We ran r2SCAN+rVV10 on a neutral In vacancy in In4AsSe3 (I4/mmm) (indium chemical potential at its upper limit) and found that its defect formation energy is 0.02 eV. When Pa3Mn2Al3 (Cmcm) is calculated with DFT-r2SCAN, the formation enthalpy is -0.12 eV atom⁻¹. When Ti4CuGa5 (P4/mmm) is calculated with DFT-r2SCAN, the bulk modulus is 128 GPa. We ran r2SCAN+U on ErMoF6 (Fm-3m) and found that its bulk modulus is 94 GPa. When Sc3Te4 (R-3m) is calculated with r2SCAN+rVV10, the mean atomic volume is 28.5 A^3/atom. We ran DFT-r2SCAN on PbCu2HgTeS3 (Cm) and found that its magnetization M is 0.00 μ_B/atom. We ran r2SCAN+rVV10 on ordered Mg0.25Cd0.25Zn0.5Se (I-42m) and found that its formation enthalpy is -0.94 eV atom⁻¹. We ran r2SCAN+rVV10 on MnTi3Se8 (R-3m) and found that its mean atomic volume is 22.4 A^3/atom. When the (100) facet of Gd3AlO (Pm-3m) is calculated with DFT-r2SCAN (remark: on the Gd2O side of (100), next to Gd), the energy barrier for H2 dissociation from the molecularly adsorbed state (r²SCAN) is 0.26 eV, the dissociative chemisorption energy of H2 with fragments on neighbouring sites at the r²SCAN level is -1.13 eV and the r²SCAN transition state energy for dissociative chemisorption of H2 is 0.00 eV. When the (110) facet of HgIn2GeN4 (I-42m) is calculated with DFT-r2SCAN, the E_surf is 1.45 J/m2. When NbIn31Sn16S16 (P2) is calculated with r2SCAN+rVV10, the ρ is 5.18 g/cm3, the decomposition energy (negative if stable) is 123 meV/atom, the cohesion energy is 3.29 eV atom⁻¹ and the D(E_F) is 0.01 per eV per atom. We ran band alignment (HSE06, as a correction to r2SCAN+rVV10) on the (0001) facet of Cd3PCl3 (P-3m1) and found that its energy difference E_C − E(H⁺/H₂) at pH 7 (HSE06, vacuum scale) is -0.34 eV, its HSE06 driving force for water oxidation at pH 7 is 2.02 eV and its lower of the HER and OER driving forces at pH 7 for the most stable facet (HSE06) is -0.34 eV.